DFT results

Calculations on the (Si(N)–Mg(Si)) defect complex in beta-Si3N4 (N site with 3 Si ligands, mean bond length 1.74 Å, net spin moment 1 μB when the charge is +2 and 0 μB when it is +1, metastable geometry at charge +1) with HISS (remark: it has rearranged away from the named sites; a lower electronic state was found; such values missed their lab check) yield a Franck–Condon energy EFC in final charge state +2, from the ground-state geometry of initial charge state +1 of 0.99 eV, an electron–phonon coupling strength (Huang–Rhys factor) in charge state +2, from the geometry of charge state +1 of 26, an effective phonon frequency ħΩ for charge state +2 in the +2/+1 configuration coordinate diagram of 32 meV, a Franck–Condon energy EFC in final charge state +1, from the ground-state geometry of initial charge state +2 of 0.96 eV, an electron–phonon coupling strength (Huang–Rhys factor) in charge state +1, from the geometry of charge state +2 of 21 and an effective phonon frequency ħΩ for charge state +1 in the +2/+1 configuration coordinate diagram of 38 meV.
Calculations on the (V(N)–Si(Al)) defect complex in AlN (total magnetic moment 0 μB for q = 0 and 1 μB for q = -1) with HISS (remark: such values missed their lab check) yield a Franck–Condon energy EFC in final charge state 0, from the ground-state geometry of initial charge state -1 of 0.88 eV, an electron–phonon coupling strength (Huang–Rhys factor) in charge state 0, from the geometry of charge state -1 of 17, an effective phonon frequency ħΩ for charge state 0 in the 0/-1 configuration coordinate diagram of 45 meV, a Franck–Condon energy EFC in final charge state -1, from the ground-state geometry of initial charge state 0 of 0.86 eV, an electron–phonon coupling strength (Huang–Rhys factor) in charge state -1, from the geometry of charge state 0 of 16 and an effective phonon frequency ħΩ for charge state -1 in the 0/-1 configuration coordinate diagram of 47 meV.
Calculations on In(Hf) in ferroelectric orthorhombic HfO2 (total magnetic moment 1 μB for q = 0 and 0 μB for q = -1) with DFT-HSE06 (remark: the same atoms are lower as another defect; from an extrapolated curve; such values missed their lab check) yield a Franck–Condon energy EFC in final charge state 0, from the ground-state geometry of initial charge state -1 of 0.97 eV and an electron–phonon coupling strength (Huang–Rhys factor) in charge state 0, from the geometry of charge state -1 of 31.
Calculations on N on O's site in monoclinic ZrO2 (space group P21/c) (on the O site with 3 Zr neighbours at a mean 2.09 Å, net spin 1 μB at charge +4 and 0 μB at charge +3, in a metastable form at charge +3) with DFT-r2SCAN (remark: it has rearranged away from the named sites; one charge is never the lowest (negative U); from an extrapolated curve; such values missed their lab check) yield a Franck–Condon energy EFC in final charge state +4, from the ground-state geometry of initial charge state +3 of 1.56 eV and an electron–phonon coupling strength (Huang–Rhys factor) in charge state +4, from the geometry of charge state +3 of 40.